Calculated properties

Task: estimate the r²SCAN result for Ta₂ScYO₈ in P2 (remark: doubtful).
Answer: me* 1.88 m₀

Q: What does HISS give for InPt₂Sc₂ in P4/mbm?
A: The DOS within ~0.4 eV of EF is 0.449 states/eV per atom.

Task: estimate the GGA-PBEsol result for Pd substituting for Co in CaCo2BP in I4mm (1 in 10).
Answer: energy of substitution 0.70 eV

Task: estimate the LAK result for neutral antisite strontium on the magnesium sublattice in Al₈MgSr₃ in R3m (48 atoms per supercell).
Answer: DOS within ~0.4 eV of EF 0.485 states/eV per atom

Task: estimate the DD-RSH-CAM result for Ag₃PSe₄ in Pmn2₁.
Answer: calculated largest energy gap near the Fermi level 1.634 eV and calculated energy of the lowest unoccupied state relative to the highest occupied state 1.634 eV

Q: What does r²SCAN give for the (100) Al₃Sc₅ surface in I4/mmm (4.3 Å thick film)?
A: The WF is 3.14 eV.

Task: estimate the DFT-LDA result for neutral antisite silicon on the germanium sublattice (site 1 of 3) in Ge₃Si₆C in Imm2 (50 atoms per supercell).
Answer: DOS within ~0.4 eV of EF 0.070 states/eV per atom

Q: What does WC give for the neutral magnesium vacancy in MgBa₂SeO₆ in Fm3̄m (40-atom supercell, referenced to the pure elements) (remark: doubtful: it includes the strain energy of another functional's geometry)?
A: The formation energy E_f is 6.81 eV.

Q: What does HSE give for the (010) NiPt₅Ge₄ surface in Amm2 (6.9 Å thick film) (remark: doubtful)?
A: The DOS within ~0.2 eV of EF is 0.316 states/eV per atom.

Q: What does WC give for the (112̄0) LiN₃ surface in R3̄m (8.1 Å thick film)?
A: The conduction band minimum below the vacuum level is 2.51 eV.

Q: What does PET-OMAD-S (machine-learned potential) give for the (100) Al₂GaCu₅ surface in I4/mmm (8.4 Å thick film)?
A: The surface formation energy is 1.04 J/m².

Task: estimate the GGA-PBEsol result for ZrRh6Ga in P4/mmm.
Answer: DOS within ~0.4 eV of EF 0.894 states/eV per atom

Task: estimate the GGA-PBEsol result for the (112̄0) ordered Ba₀.₅Ca₀.₅S surface in P6₃/mmc (8.3 Å thick film).
Answer: E_vac − E_VBM 3.97 eV

Q: What does optB88-vdW give for Nb₂YLaO₈ in I4̄ (remark: doubtful)?
A: The me* is 3.18 m₀.

Task: estimate the HSE result for Lu substituting for Sc in ScAlO3 perovskite in Pnma (25% Lu).
Answer: unit-cell parameter a 5.246 angstrom, b 7.235 angstrom, lattice parameter c 4.968 angstrom, mean distance between the dopant and its 8 nearest neighbours 2.332 angstrom and atomic volume change ΔΩ/Ω0 1.942 %

Task: estimate the GGA-PBEsol result for AgCu₅O₂ in Cm.
Answer: bulk modulus K 124 GPa

Task: estimate the r²SCAN result for Ga₂AlV₂ in P1 (remark: doubtful).
Answer: mixing enthalpy with respect to C2/m V₂Al₃ and C2/m V₂Ga₃ -10.63 meV atom⁻¹

Task: estimate the r²SCAN result for the neutral carbon vacancy (next to 6 Nb) in ordered Ta₀.₅Nb₀.₅C in R3̄m (32 atoms per supercell).
Answer: mean radial shift ⟨Δr⟩ of the defect's first neighbours (negative if inward) 0.069 angstrom and maximum host-atom displacement 0.070 angstrom

Q: What does rev-vdW-DF2 give for a 2D sheet of Sn₂VSe₆ in C2/m (number of layers: 1) (remark: doubtful: the cells may differ in a second way, such as a distortion that only some of them made, so their differences needn't come from the stated change)?
A: The calculated energy gap is 0.00 eV.

Q: What does r2SCAN+SOC give for Mg₃Pt₂ in C2/m?
A: The DOS within ~0.4 eV of EF is 0.369 states/eV per atom.

Q: What does HSE give for the (110) Mo₃V₅ surface in P4/mmm (10.7 Å thick film) (remark: doubtful: it includes the strain energy of another functional's geometry)?
A: The surface formation energy is 2.82 J/m².

Task: estimate the HISS result for the (100) TaZr₄C₄ surface in I4/m (3.6 Å thick film) (remark: doubtful: it includes the strain energy of another functional's geometry).
Answer: surface formation energy 2.68 J/m²

Q: What does sX-LDA give for the (010) ZnCd₂SeTe₂ surface in Cmc2₁ (7.6 Å thick film)?
A: The conduction band minimum below the vacuum level is 4.03 eV.

Task: estimate the r2SCAN+SOC result for the (110) Ru₂MoSi surface in P4/mmm (6.0 Å thick film).
Answer: WF 4.70 eV